DFT results

Compound; Symmetry; System; Theory; Mean outward shift of the defect site's first shell of neighbours [Å]; Largest shift of a host atom [Å]
Co8NiB2Si4; I-42m; neutral B vacancy, 30-atom cell; r²SCAN; -0.002; 0.032